formula, symmetry, system, theory, remark, result
Ga6Ir6Mg, P6/mmm, -, MACE-MPA-0 (machine-learned potential), -, polycrystalline shear modulus in the Voigt-Reuss-Hill approximation 30.18 GPa; E_Hill 85.52 GPa; C11 254.6 GPa; C12 142.5 GPa; C13 113.3 GPa; C33 298.4 GPa
Ca3PI3, Pm-3m, -, PBEsol+D3(BJ), doubtful, mean electronic dielectric constant ε∞ 5.936; directionally averaged long-wavelength refractive index 2.437
AlIn5P2As4, Cm, -, PET-OMAD-S+D3(BJ) (machine-learned potential), -, volume per atom 25.5 Å3/atom
TiZr2HfN4, Cccm, -, DFT-PBEsol, -, volume per atom 11.1 Å3/atom
BiTiBaNaO6, F-43m, -, r2SCAN0, -, calculated electronic band gap 3.18 eV
Mn2CoNi, Pmmm, at 8 GPa, PW91, -, N(E) within ~0.4 eV of EF 1.251 states/eV per atom; maximum local spin moment 2.199 Bohr magnetons
Nb2Zr3O10, C2/m, -0.8% uniaxial strain along [100], MACE-MPA-0 (machine-learned potential), -, E_strained − E_unstrained 0.301 meV/atom; uniaxial stress σ (positive in tension) -1.093 GPa
BScN2, P-4m2, -, PW91, -, me* 0.67 m_0